Relaxed structures from a DFT study of LiF (Fm-3m); in shear on (001) along [110]

They can include metastable forms, forms that only their symmetry keeps from distorting, and reference structures, such as a clean host or a free molecule. Many lattices were held, and may come from another functional.

The crystal (LiF), relaxed in r2SCAN with its shear strain held at 1.4% and its other strains free:
{"group": "C2/m", "cell": {"a": 4.853, "b": 2.821, "c": 2.82, "beta": 124.72}, "sites": [["F", "2d", 0, 0.5, 0.5], ["Li", "2a", 0, 0, 0]]}

The crystal (LiF), relaxed in r2SCAN with its shear strain held at 3.5% and its other strains free:
{"group": "C2/m", "cell": {"a": 4.807, "b": 2.822, "c": 2.816, "beta": 123.83}, "sites": [["F", "2d", 0, 0.5, 0.5], ["Li", "2a", 0, 0, 0]]}

The crystal (LiF), relaxed in r2SCAN with its shear strain held at 7% and its other strains free:
{"group": "C2/m", "cell": {"a": 4.737, "b": 2.824, "c": 2.806, "beta": 122.24}, "sites": [["F", "2d", 0, 0.5, 0.5], ["Li", "2a", 0, 0, 0]]}

The crystal (LiF), relaxed in r2SCAN with its shear strain held at 10.5% and its other strains free:
{"group": "C2/m", "cell": {"a": 4.675, "b": 2.826, "c": 2.79, "beta": 120.47}, "sites": [["F", "2d", 0, 0.5, 0.5], ["Li", "2a", 0, 0, 0]]}

The crystal (LiF), relaxed in r2SCAN with its shear strain held at 14% and its other strains free:
{"group": "C2/m", "cell": {"a": 4.624, "b": 2.831, "c": 2.768, "beta": 118.54}, "sites": [["F", "2d", 0, 0.5, 0.5], ["Li", "2a", 0, 0, 0]]}

The crystal (LiF), relaxed in r2SCAN with its shear strain held at 17.5% and its other strains free:
{"group": "C2/m", "cell": {"a": 4.59, "b": 2.836, "c": 2.744, "beta": 116.47}, "sites": [["F", "2d", 0, 0.5, 0.5], ["Li", "2a", 0, 0, 0]]}

The crystal (LiF), relaxed in r2SCAN with its shear strain held at 21% and its other strains free:
{"group": "C2/m", "cell": {"a": 4.581, "b": 2.834, "c": 2.719, "beta": 114.24}, "sites": [["F", "2d", 0, 0.5, 0.5], ["Li", "2a", 0, 0, 0]]}

The crystal (LiF), relaxed in r2SCAN with its shear strain held at 28% and its other strains free:
{"group": "C2/m", "cell": {"a": 4.667, "b": 2.813, "c": 2.674, "beta": 109.49}, "sites": [["F", "2d", 0, 0.5, 0.5], ["Li", "2a", 0, 0, 0]]}

The crystal (LiF), relaxed in r2SCAN with its shear strain held at 26.25% and its other strains free:
{"group": "C2/m", "cell": {"a": 4.631, "b": 2.822, "c": 2.683, "beta": 110.69}, "sites": [["F", "2d", 0, 0.5, 0.5], ["Li", "2a", 0, 0, 0]]}

The crystal (LiF), relaxed in r2SCAN with its shear strain held at 24.5% and its other strains free:
{"group": "C2/m", "cell": {"a": 4.608, "b": 2.827, "c": 2.694, "beta": 111.87}, "sites": [["F", "2d", 0, 0.5, 0.5], ["Li", "2a", 0, 0, 0]]}

The crystal (LiF), relaxed in r2SCAN with its shear strain held at 23.31% and its other strains free:
{"group": "C2/m", "cell": {"a": 4.599, "b": 2.829, "c": 2.702, "beta": 112.66}, "sites": [["F", "2d", 0, 0.5, 0.5], ["Li", "2a", 0, 0, 0]]}

The crystal (LiF), relaxed in PBEsol with its shear strain held at 1.4% and its other strains free:
{"group": "C2/m", "cell": {"a": 4.877, "b": 2.835, "c": 2.834, "beta": 124.72}, "sites": [["F", "2d", 0, 0.5, 0.5], ["Li", "2a", 0, 0, 0]]}

The crystal (LiF), relaxed in PBEsol with its shear strain held at 3.5% and its other strains free:
{"group": "C2/m", "cell": {"a": 4.831, "b": 2.836, "c": 2.831, "beta": 123.85}, "sites": [["F", "2d", 0, 0.5, 0.5], ["Li", "2a", 0, 0, 0]]}

The crystal (LiF), relaxed in PBEsol with its shear strain held at 7% and its other strains free:
{"group": "C2/m", "cell": {"a": 4.76, "b": 2.839, "c": 2.82, "beta": 122.24}, "sites": [["F", "2d", 0, 0.5, 0.5], ["Li", "2a", 0, 0, 0]]}

The crystal (LiF), relaxed in PBEsol with its shear strain held at 10.5% and its other strains free:
{"group": "C2/m", "cell": {"a": 4.699, "b": 2.842, "c": 2.802, "beta": 120.44}, "sites": [["F", "2d", 0, 0.5, 0.5], ["Li", "2a", 0, 0, 0]]}

The crystal (LiF), relaxed in PBEsol with its shear strain held at 14% and its other strains free:
{"group": "C2/m", "cell": {"a": 4.652, "b": 2.846, "c": 2.78, "beta": 118.48}, "sites": [["F", "2d", 0, 0.5, 0.5], ["Li", "2a", 0, 0, 0]]}

The crystal (LiF), relaxed in PBEsol with its shear strain held at 17.5% and its other strains free:
{"group": "C2/m", "cell": {"a": 4.624, "b": 2.846, "c": 2.754, "beta": 116.35}, "sites": [["F", "2d", 0, 0.5, 0.5], ["Li", "2a", 0, 0, 0]]}

The crystal (LiF), relaxed in PBEsol with its shear strain held at 21% and its other strains free:
{"group": "C2/m", "cell": {"a": 4.624, "b": 2.843, "c": 2.727, "beta": 114.07}, "sites": [["F", "2d", 0, 0.5, 0.5], ["Li", "2a", 0, 0, 0]]}

The crystal (LiF), relaxed in PBEsol with its shear strain held at 24.5% and its other strains free:
{"group": "C2/m", "cell": {"a": 4.658, "b": 2.833, "c": 2.702, "beta": 111.68}, "sites": [["F", "2d", 0, 0.5, 0.5], ["Li", "2a", 0, 0, 0]]}

The crystal (LiF), relaxed in PBEsol with its shear strain held at 28% and its other strains free:
{"group": "C2/m", "cell": {"a": 4.735, "b": 2.816, "c": 2.681, "beta": 109.23}, "sites": [["F", "2d", 0, 0.5, 0.5], ["Li", "2a", 0, 0, 0]]}

The crystal (LiF), relaxed in PBEsol with its shear strain held at 22.61% and its other strains free:
{"group": "C2/m", "cell": {"a": 4.635, "b": 2.839, "c": 2.715, "beta": 112.97}, "sites": [["F", "2d", 0, 0.5, 0.5], ["Li", "2a", 0, 0, 0]]}

The crystal (LiF), relaxed in RPBE with the lattice free:
{"group": "Fm-3m", "cell": {"a": 4.152}, "sites": [["F", "4b", 0, 0, 0.5], ["Li", "4a", 0, 0, 0]]}

The crystal (LiF), relaxed in RPBE with its shear strain held at 1.4% and its other strains free:
{"group": "C2/m", "cell": {"a": 5.051, "b": 2.937, "c": 2.935, "beta": 124.71}, "sites": [["F", "2d", 0, 0.5, 0.5], ["Li", "2a", 0, 0, 0]]}

The crystal (LiF), relaxed in RPBE with its shear strain held at 3.5% and its other strains free:
{"group": "C2/m", "cell": {"a": 5.007, "b": 2.936, "c": 2.931, "beta": 123.8}, "sites": [["F", "2d", 0, 0.5, 0.5], ["Li", "2a", 0, 0, 0]]}

The crystal (LiF), relaxed in RPBE with its shear strain held at 7% and its other strains free:
{"group": "C2/m", "cell": {"a": 4.94, "b": 2.934, "c": 2.917, "beta": 122.11}, "sites": [["F", "2d", 0, 0.5, 0.5], ["Li", "2a", 0, 0, 0]]}

The crystal (LiF), relaxed in RPBE with its shear strain held at 10.5% and its other strains free:
{"group": "C2/m", "cell": {"a": 4.895, "b": 2.93, "c": 2.892, "beta": 120.11}, "sites": [["F", "2d", 0, 0.5, 0.5], ["Li", "2a", 0, 0, 0]]}

The crystal (LiF), relaxed in RPBE with its shear strain held at 14% and its other strains free:
{"group": "C2/m", "cell": {"a": 4.88, "b": 2.921, "c": 2.862, "beta": 117.86}, "sites": [["F", "2d", 0, 0.5, 0.5], ["Li", "2a", 0, 0, 0]]}

The crystal (LiF), relaxed in RPBE with its shear strain held at 15.75% and its other strains free:
{"group": "C2/m", "cell": {"a": 4.896, "b": 2.912, "c": 2.845, "beta": 116.58}, "sites": [["F", "2d", 0, 0.5, 0.5], ["Li", "2a", 0, 0, 0]]}

The crystal (LiF), relaxed in RPBE with its shear strain held at 21% and its other strains free:
{"group": "C2/m", "cell": {"a": 5.065, "b": 2.869, "c": 2.793, "beta": 112.29}, "sites": [["F", "2d", 0, 0.5, 0.5], ["Li", "2a", 0, 0, 0]]}

The crystal (LiF), relaxed in RPBE with its shear strain held at 19.25% and its other strains free:
{"group": "C2/m", "cell": {"a": 4.97, "b": 2.888, "c": 2.81, "beta": 113.87}, "sites": [["F", "2d", 0, 0.5, 0.5], ["Li", "2a", 0, 0, 0]]}

The crystal (LiF), relaxed in RPBE with its shear strain held at 17.5% and its other strains free:
{"group": "C2/m", "cell": {"a": 4.924, "b": 2.902, "c": 2.827, "beta": 115.25}, "sites": [["F", "2d", 0, 0.5, 0.5], ["Li", "2a", 0, 0, 0]]}
